Computed values

Within r²SCAN, Y4AlP5 (I4/m) is found to have a cell volume per atom of 21.8 Å3/atom.